Computed values

crystal; symmetry; system; theory; remark; result; measured
Cd2HgSnTe4; P1; -; HSE06 hybrid DFT; -; electron effective mass 0.17 electron masses; -
InSr; P63/mmc; -; PET-OMAD-S (machine-learned potential); -; bulk modulus 21 GPa; -
Cu2Mg2Si3; C2/m; -; r2SCAN meta-GGA; -; "density 4.091 g/cm³; mean distance to the nearest neighbour 2.480 Å; lattice constant a 9.655 Å; lattice constant b 3.899 Å; lattice constant c 6.374 Å; β of the conventional cell 118.4 °"; -
Ca2CoPdZn; Imm2; on the lattice of Ca2IrPdZn; optPBE-vdW; -; magnetic moment 0.0 μB per atom; -
CF5NS2; P-1; -; sX-LDA; -; calculated smallest direct gap 4.464 eV; -
La2O2Y; I4/mmm; +3.6% uniaxial strain along [100]; r2SCAN meta-GGA; -; "density of states within about 0.2 eV of the Fermi level 1.069 states/eV per atom; energy relative to the unstrained cell 8.603 meV/atom; uniaxial stress, positive in tension 2.606 GPa"; -
AgCu6Ni2Sn3; Imm2; -; r2SCAN meta-GGA; -; longest distance from Ag to its first shell of neighbours 2.795 Å; -
Al2CoIr2ReTi2; P-4m2; -; DFT (PBEsol); -; volume 14 Å³ per atom; -
MgSe7TeZn7; P3m1; -; revPBE0; -; calculated smallest direct gap 2.234 eV; -
Br2Cl2CrK2; I4/mmm; -; PET-OMat-S (machine-learned potential); -; "elastic constant C44 6.21 GPa; Poisson's ratio (Hill average) 0.300; longitudinal speed of sound in a polycrystal 3.316 km/s; transverse speed of sound in a polycrystal 1.773 km/s; elastic Debye temperature 190.5 K"; -
AlBCu2S4; Fmm2; -; HSE06 hybrid DFT; -; "median energy of the optical transitions 7.572 eV; energy relative to the I-4 order 43.36 meV/atom"; -
MgNi4Zn3; P4/mmm; on the lattice of MgPd4Zn3; DFT (PBEsol); -; "elastic constant C33 76.53 GPa; elastic constant C44 55.43 GPa; Poisson's ratio (Hill average) 0.242; longitudinal speed of sound in a polycrystal 3.973 km/s; transverse speed of sound in a polycrystal 2.318 km/s; elastic Debye temperature 317.0 K"; -
CrNi6W; Pmm2; -1% uniaxial strain along [010]; vdW-DF2; -; calculated band gap 0.0 eV; -
Cd2GeInSr; I4mm; -; PET-OMAD-S (machine-learned potential); -; "elastic constant C44 26.52 GPa; Poisson's ratio (Hill average) 0.285; longitudinal speed of sound in a polycrystal 3.437 km/s; transverse speed of sound in a polycrystal 1.883 km/s; elastic Debye temperature 214.7 K"; -
Cr5TiTl2; P-4m2; -; r2SCAN meta-GGA; -; volume 15 Å³ per atom; -
MnNi5; Cmmm; -; MACE-MPA-0 (machine-learned potential); without LO-TO splitting; highest zone-center phonon 251 cm⁻¹; -
GeNiV6; Pm-3; -; DFT (PBEsol); -; "density of states within about 0.2 eV of the Fermi level 1.618 states/eV per atom; spin polarisation near the Fermi level 5.88 %; largest spin moment on one atom 0.208 μB"; -
Hf3O2Sn; C2/m; -; HSE06 hybrid DFT; -; volume 16 Å³ per atom; -
Ag5Pt; C2/m; -; EAM (force field); -; volume 16 Å³ per atom; -
wurtzite CdSe; P63mc; -; HSE06 hybrid DFT; -; electron effective mass 0.11 electron masses; electron mass 0.13 m_e (mean value)
CO2; Pnma; at 4 GPa; HSE06+D3; doubtful: two programs disagree under rVV10; lowest optical phonon at the zone centre (negative if imaginary) 66.58 cm⁻¹; -
K2Li2MoO4; C2/m; -; CHGNet 0.3.0 (machine-learned potential); -; "shear modulus (Hill average) 26.72 GPa; Young's modulus (Hill average) 67.16 GPa; Poisson's ratio (Hill average) 0.257; longitudinal speed of sound in a polycrystal 4.960 km/s; transverse speed of sound in a polycrystal 2.837 km/s; elastic Debye temperature 389.3 K"; -
Ni3AuSn2; P63/mmc; +1.5% biaxial strain in the (0001) plane, other dimensions held; r2SCAN meta-GGA; -; "density of states within about 0.4 eV of the Fermi level 0.533 states/eV per atom; energy relative to the unstrained cell 7.135 meV/atom; mean in-plane stress, positive in tension 4.594 GPa"; -
As2Ga2PSb; Imm2; -; rSCAN; doubtful: it includes the strain energy of another functional's geometry; formation energy -0.1 eV per atom; -